Calculated properties

In4Se5S (Pm) by r²SCAN → electron effective mass 0.15 m_e
tetragonal MgCd<sub>4</sub>S<sub>5</sub> (No. 119) by PBEsol → electron effective mass 0.15 m_e